Computed values

| Crystal | Space group | Case | Functional | Remark | Result |
|---|---|---|---|---|---|
| intermetallic In₃SnBi | P2₁/m | - | vdW-DF3-opt2 | doubtful | density of electronic states g(E) within roughly 0.2 eV on either side of the Fermi level 0.337 states/eV per atom |
| cubic GaPu₃ | - | - | EV93 | not the ground state | density of electronic states g(E) within roughly 0.2 eV on either side of the Fermi level 2.329 states/eV per atom; average electron speed at the Fermi level 1.260 10⁵ m/s; spin polarisation near the Fermi level 73.01 %; highest spin moment of any atom 5.477 Bohr magnetons |
| intermetallic ZrIn₃ | I4/mmm | - | r2SCAN+SOC | - | density of electronic states g(E) within roughly 0.2 eV on either side of the Fermi level 0.331 states/eV per atom; average electron speed at the Fermi level 6.827 10⁵ m/s |
| Ti3Sb | I4/mcm | (101) surface, 7.0 Å film | r2SCAN+SOC | - | density of electronic states g(E) within roughly 0.2 eV on either side of the Fermi level 1.077 states/eV per atom |
| lanthanum nickel gallium silicide (La₂NiGaSi₂) | Imm2 | - | AM05 | - | density of electronic states g(E) within roughly 0.2 eV on either side of the Fermi level 0.709 states/eV per atom |
| intermetallic Nb₃Al₂ | P4/mbm | (100) facet, 17.4 Å thick | LDA | - | density of electronic states g(E) within roughly 0.2 eV on either side of the Fermi level 0.651 states/eV per atom |
| barium arsenide (Ba₂As) | Fm-3m | - | PBEsol | - | density of electronic states g(E) within roughly 0.2 eV on either side of the Fermi level 0.818 states/eV per atom; average electron speed at the Fermi level 3.437 10⁵ m/s |
| bcc vanadium metal | - | (001) facet, 10.4 Å thick | r2SCAN+rVV10 | doubtful: a missing or small moment may come from starting with too little spin, or none | density of electronic states g(E) within roughly 0.2 eV on either side of the Fermi level 1.276 states/eV per atom |